4H-SiC, vacancy on the C sublattice, 4H polytype, charge -1, spin 1/2, on the quasi-cubic site of C, about Cs symmetry, nucleus: C with 4 Si at 1.87 to 1.93 Å, 1.93 Å from the atom with the most spin, mean of 2 alike; HSE06; ¹³C Fermi contact term a 40.6 MHz; dipolar part of the ¹³C hyperfine interaction, (A∥ − A_iso)/2 4.98 MHz; spin density integrated over the atom's Voronoi cell 0.058 electrons; PAW-sphere s spin population of the atom 0.006 electrons; p-orbital spin population in the atom's PAW sphere 0.025 electrons
C (Fd-3m, cubic), N at a substitutional site, charge 0, spin 1/2, about C3v symmetry, nucleus: C with 4 C at 1.48 to 1.54 Å, 1.48 Å from the atom with the most spin, mean of 3 alike; DD-PBE0 on HSE06 geometries; ¹³C Fermi contact term a -23.0 MHz; dipolar part of the ¹³C hyperfine interaction, (A∥ − A_iso)/2 0.98 MHz; spin density integrated over the atom's Voronoi cell -0.002 electrons